When the neutral V_Y defect (next to 2 Al and 4 Cl) in Y₄AlCl₅ (P1̄) (30-atom simulation cell) is calculated with DFT-PBEsol, the electronic density of states near the Fermi level (within about 0.4 eV) is 0.374 states/eV per atom.
We ran DFT-HSE06 on Al substituting for Ta in D022 TaPd3 (I4/mmm) (1 in 9) and found that its electronic density of states near the Fermi level (within about 0.4 eV) is 0.287 states/eV per atom.
We ran HISS on Ru$_\text{i}^{×}$ in RuSiY (P4/nmm) (supercell of 24 atoms) and found that its electronic density of states near the Fermi level (within about 0.4 eV) is 0.420 states/eV per atom.
We ran optB88-vdW on PdPt$_3$Si$_4$Sr$_2$ (P$\bar{4}$m2) and found that its electronic density of states near the Fermi level (within about 0.4 eV) is 0.462 states/eV per atom.
We ran DFT-HSE06 on a neutral Ca vacancy in CaYPt2 (P4/mmm) (32-atom cell) and found that its electronic density of states near the Fermi level (within about 0.4 eV) is 0.336 states/eV per atom.
We ran DFT-HSE06 on Nb4GaC3 (P63/mmc) and found that its electronic density of states near the Fermi level (within about 0.4 eV) is 0.249 states/eV per atom, its G$_H$ is 158.9 GPa, its polycrystalline Young's modulus (Hill) is 390.8 GPa, its elastic constant C$_{11}$ is 465.7 GPa, its elastic constant C$_{12}$ is 141.0 GPa and its elastic constant C$_{13}$ is 148.9 GPa.
We ran DFT-r2SCAN on Nb6CN2 (P312) and found that its electronic density of states near the Fermi level (within about 0.4 eV) is 0.340 states/eV per atom.
When Zr$_\text{Co}$ in Heusler Co$_2$MnSi (Fm$\bar{3}$m) (on 1 of 16 sublattice sites) is calculated with DFT-r2SCAN (remark: doubtful: the average over energy may be far from the value at the Fermi level itself, and can even change the other way), the electronic density of states near the Fermi level (within about 0.4 eV) is 0.286 states/eV per atom and the spin polarization near the Fermi level is 57.76 %.
When C$_2$InMgZr$_4$ (P$\bar{6}$m2) is calculated with DFT-HSE06, the electronic density of states near the Fermi level (within about 0.4 eV) is 0.411 states/eV per atom.
When Na$_\text{Nb}$ in N$_5$Nb$_4$ (I4/m) (6.25% Na substitution) is calculated with DFT-PBEsol, the electronic density of states near the Fermi level (within about 0.4 eV) is 0.217 states/eV per atom.
When NiSi2 (I4/mmm) (under -0.75% of biaxial strain in the (001) plane) is calculated with DFT (LDA), the electronic density of states near the Fermi level (within about 0.4 eV) is 0.284 states/eV per atom.
When Hg$_\text{Al}$ in AlPt$_7$ (Fm$\bar{3}$m) (on 1 of 4 sublattice sites) is calculated with DFT-r2SCAN, the electronic density of states near the Fermi level (within about 0.4 eV) is 0.947 states/eV per atom.
When AgHfRh$_2$ (P4/mmm) is calculated with DFT-r2SCAN, the electronic density of states near the Fermi level (within about 0.4 eV) is 0.805 states/eV per atom.
When MAX-phase V₂GaC is calculated with r2SCAN+SOC, the electronic density of states near the Fermi level (within about 0.4 eV) is 0.559 states/eV per atom.
We ran DFT-HSE06 on S$_\text{P}$ in CeP$_2$Ru$_2$ (I4/mmm) (on 1 of 10 sublattice sites) and found that its electronic density of states near the Fermi level (within about 0.4 eV) is 0.390 states/eV per atom.
When v$_\text{Fe}^{×}$ (site 2 of 4) in Fe$_8$MgTa$_3$ (P3m1) (supercell of 36 atoms) is calculated with DFT-r2SCAN, the electronic density of states near the Fermi level (within about 0.4 eV) is 0.735 states/eV per atom, the spin polarization near the Fermi level is 6.50 %, the total spin moment per cell is 45.23 Bohr magnetons and the maximum spin magnetic moment on a single atom is 2.642 Bohr magnetons.